Computed values

amorphous Ga-Zn-O with Ga:Zn = 5:1, Ga atom (with a share of the trapped electrons; neighbours O at 1.94, 2.00 and 2.02 Å; nearest metal Zn at 2.40 Å; 3.71 Å from the defect) at interstitial H (charge -1; as a hydroxyl; nearest metals Ga at 2.4 Å, Ga at 2.6 Å, Ga at 2.6 Å, Ga at 2.8 Å and Zn at 2.8 Å); DFT-r2SCAN (remark: such values missed their lab check; a learned potential made the glass; it may ionize in a larger cell; metals trap two of the electrons, and in HSE06 such forms are almost never as stable as charge +1; includes a lasting rearrangement of the glass); ⁷¹Ga NMR quadrupolar coupling parameter C_Q: 38.2 MHz; asymmetry parameter of the nuclear quadrupole interaction: 0.21
carbon (C) [Fd-3m, #227], Au_i diffusion, path: the lowest for long-range travel, charge +1; DFT-HSE06; migration barrier: 5.21 eV
gas-phase dissociation ZnH(hmds) → ZnH + hmds, hmds: bis(trimethylsilyl)amido; B2GP-PLYP-D3(BJ)//ωB97X-D3(BJ) (remark: not checked against measurements); ΔE_diss(0 K): 4.17 eV
magnesium aluminate spinel [Fd-3m, #227], boron at the oxygen position, in the growth that favours it most, with chemical potentials relative to the elements of -0.19 eV for B and -5.61 eV for O; r2SCAN with HSE06 band edges (remark: not checked against measurements); charge-state +2 formation energy (EF at the VB maximum): -2.38 eV; charge-state 0 formation energy (EF at the VB maximum): 5.80 eV; charge-state -1 formation energy (EF at the VB maximum): 11.27 eV; charge-state -2 formation energy (EF at the VB maximum): 17.55 eV
diamond cubic silicon [Fd-3m, #227], complex of an interstitial hydrogen atom and zinc at a substitutional site, charge 0, spin 1/2, about C1 symmetry, nucleus: Si with 4 Si at 2.36 to 2.37 Å, 6.01 Å from the atom with the most spin; PBEsol on HSE06 geometries (remark: probably depends on the cell's size); net unpaired spin inside the atomic Voronoi polyhedron: 0.027 electrons
surface reaction MoO2Br2(ads) + B(ads) → MoO2Br(ads) + BBr(ads) on Mo(110) bearing 23.2 preadsorbed B per nm², 1.12 nm² cell; RPBE//rev-vdW-DF2 (remark: only an estimate, as no saddle converged); energy barrier measured from the isolated adsorbed reactants: 0.68 eV
Rh2Si [Pnma, #62], (111) face, outer planes as cut: Rh/Rh/Rh/Rh at depths of 0.0/0.2/0.4/0.5 Å, axes: 5.5 × 3.9 × 7.4 Å; optB88-vdW//rev-vdW-DF2 (remark: not checked against measurements); WF: 4.9 eV
4H-silicon carbide, lithium at the carbon position, 4H polytype, quasi-cubic (k) C site, charge +3, Li relaxed off the site, like an interstitial beside a vacancy, no free-carrier scattering, 1e20 defects/cm³, averaged over directions; r2SCAN + T-matrix and Boltzmann transport (remark: this method missed its lab check on dopants that give free carriers; the defect's scattering is probably a little low); phononic thermal conductivity kph at 200 K: 278 W/mK; phononic thermal conductivity kph at 400 K: 124 W/mK; phononic thermal conductivity kph at 600 K: 86.3 W/mK
gas-phase electron-impact dissociative ionization e + BF(OH2) → B(OH2)⁺ + F + 2e; CCSD(T)//ωB97X-D3(BJ) (remark: not checked against measurements; the neutral has a lower form); 0 K thermochemical threshold energy: 13.81 eV
amorphous In-Ga-O with In:Ga = 1:1, O atom (bonded to 4 In; 2.85 Å from the defect) at an O vacancy (charge 0; the missing O was bonded to 1 In and 2 Ga; nearest metals Ga at 1.6 Å, In at 1.6 Å, Ga at 2.7 Å, Ga at 3.0 Å and In at 3.2 Å); DFT-r2SCAN (remark: not checked against measurements; a learned potential made the glass; with the core hole its sign may differ); initial-state O 1s core-level binding energy shift relative to the O average in the defect-free film: 0.18 eV; ΔEB(O 1s, initial state) with respect to the same site in the defect-free cell: -0.17 eV
decomposition of surface-bound SiH3I to surface-bound SiH2I and hydrogen adatom on Cu(111); rev-vdW-DF2 (remark: not checked against measurements); ΔE of reaction with adsorbates at infinite separation: -0.67 eV
an isolated pair of neutral N and Cr atoms, lowest electronic state found, relative to the separate atoms; scalar-relativistic CCSD(T) (remark: not checked against measurements); potential energy of interaction with the atoms 0.1 Å apart: 12038.1 eV; potential energy of interaction with the atoms 0.125 Å apart: 8407.7 eV; potential energy of interaction with the atoms 0.15 Å apart: 6145.3 eV; potential energy of interaction with the atoms 0.2 Å apart: 3541.8 eV; potential energy of interaction with the atoms 0.25 Å apart: 2191.9 eV; potential energy of interaction with the atoms 0.3 Å apart: 1442.3 eV
ordinary-density a-SiO2 constructed with a bond-switching algorithm, one H2O molecule, at one cell's bottleneck, in a ring of 7 Si and 7 O atoms, centred 2.37 Å from the nearest atom of the undisturbed glass, closest contact H to O 1.72 Å, at the transition state; r2SCAN+rVV10 (remark: the glass is a bond-switching model); harmonic vibrational frequency of the guest's 7th highest mode with the glass atoms frozen: 300 cm⁻¹; harmonic vibrational frequency of the guest's 8th highest mode with the glass atoms frozen: 260 cm⁻¹
gas-phase dissociative electron attachment e⁻ + Si(NMe2)3(OH) → Si(NMe2)2(OH)⁻ + NMe2; r2SCAN-D4//ωB97X-D3(BJ) (remark: not checked against measurements); 0 K thermochemical threshold energy: 2.95 eV
amorphous In-Zn oxide (In:Zn = 5:1), In atom (bonded to 5 O; 3.73 Å from the defect) at interstitial H (charge +1; as a hydroxyl; nearest metals In at 2.5 Å, In at 2.7 Å, In at 2.8 Å, In at 2.8 Å and In at 2.9 Å); DFT-r2SCAN (remark: not checked against measurements; a learned potential made the glass; without the cell's charged background, about 0.2 eV higher per unit of positive charge; with the core hole its sign may differ); initial-state In 1s core-level binding energy shift relative to the In average in the defect-free film: 0.01 eV; ΔEB(In 1s, initial state) with respect to the same site in the defect-free cell: -0.03 eV
zinc sulfide (ZnS) [F-43m, #216], slip by 1/2[1-10] on the (111) plane, in the shuffle set, with 10×10²⁰ free holes per cm³; PBEsol on r2SCAN geometries (remark: not checked against measurements); unstable stacking-fault energy, also relaxed sideways: 809 mJ/m²
pristine Ta(110), ordered monolayer of the phosphonic acid C18H39O3P (R-PO(OH)2 → RPO3H* + ½ H2, R = octadecyl), 5.21 molecules per nm², 2 per cell; BEEF-vdW on rev-vdW-DF2 geometries (remark: not checked against measurements); ΔE_rxn per molecule (vs uncoated surface + gas, negative if favourable): -3.52 eV; work function Φ of the uncoated substrate: 5.01 eV
barium titanate (BaTiO3) [P4mm, #99], tetragonal perovskite structure, in tension along [001], other stresses relaxed; RPBE (remark: in r2SCAN the structure is unstable, or nearly so, even before it's strained); true stress at 1% tensile strain: 0.17 GPa; true stress at 1.38% tensile strain: 0.23 GPa; true stress at 1.75% tensile strain: 0.27 GPa; true stress at 2.5% tensile strain: 0.36 GPa; true stress at 5% tensile strain: 0.53 GPa; true stress at 5.6% tensile strain: 0.56 GPa
the aqueous cleavage of the Si-O bond of Si(OH)F2-OSiH3 (a cluster model of SiO2) by NH2OH (by its O), 3 further explicit waters, etchant at 1 mol/L, associative path; LC-ωPBE-D3(BJ)/SMD//B3LYP-D4 (remark: this method missed its lab check; the change with temperature is unreliable); log10 of the reaction rate per bond in 1/s from the Eyring equation at 80 °C with 1 M etchant: 3.2
polar orthorhombic (Pca21) HfO2 with Cr on 18.8% of the cation sites and compensating vacancies on 4.69% of the O sites, stress-free, one quasi-random Hf26Cr6O61 cell, single domain, axis 1 the long one and 3 along the polarization as counted from fluorite; DFT-r2SCAN (remark: not checked against measurements; uncertain, as one strain is very soft); piezo coefficient d33: -5.5 pm/V; piezo coefficient d31: -2.6 pm/V; piezo coefficient d32: -2.8 pm/V; piezo coefficient d15: -8.9 pm/V; piezo coefficient d24: 1.4 pm/V
amorphous HfO2 with 6.7 OH per nm², methoxo(methyl)bis(methylcyclopentadienyl)hafnium adsorbed on a full inhibitor layer of acetic acid (bound by AcOH + OH* → C2H3O2* + H2O; 6.7 per nm²), 1.19 nm² cell; transition-state theory on optB88-vdW//r2SCAN+rVV10 (remark: not checked against measurements; one patch of a glass that a learned potential made; with estimated vibrations); Arrhenius activation energy of molecular desorption at 250 °C: 1.04 eV; log10[k_des,mol (s⁻¹)] at 150 °C: 6.4; log10[k_des,mol (s⁻¹)] at 250 °C: 8.8; log10[k_des,mol (s⁻¹)] at 350 °C: 10.4
amorphous Si3N4 with 4.3 NH2 and 4.3 NH per nm², carrying the product of Ru(dmbd)(CO)3 → Ru(dmbd)(CO)2* + CO, reaction Ru(dmbd)(CO)2* + H2 → RuH(CO)2(dmbd·H)*, 1.16 nm² cell; HSE06-D3(BJ)//r2SCAN+rVV10 (remark: not checked against measurements; a higher saddle may lie on the way; its edge-sharing tetrahedra may be unusually reactive; one patch of a glass that a learned potential made; the slab has a lower form); energy barrier with respect to the adsorbed state: 0.86 eV; TS energy relative to separated reactants: 0.76 eV
an O vacancy with added F near the interface of amorphous HfO2 on amorphous InGaZn4O7, 6.7 Å into the amorphous InGaZn4O7 from interface 1; HISS (remark: one site in one model; a lower structure may be missing; not checked against measurements); reaction energy of passivation with F2 as the atomic reservoir, EF at midgap of amorphous InGaZn4O7 (negative if exothermic): -2.53 eV; defect passivation energy using HF precursor, 1/2 H2 released, mid-gap Fermi level of amorphous InGaZn4O7 (negative = energy released): 0.51 eV
gaseous SeOCl, name: chlorooxoselenium; B2GP-PLYP-D3(BJ)//ωB97X-D3(BJ) (remark: not checked against measurements); VIE: 9.48 eV; adiabatic IE: 9.42 eV; electron affinity (vertical): 1.77 eV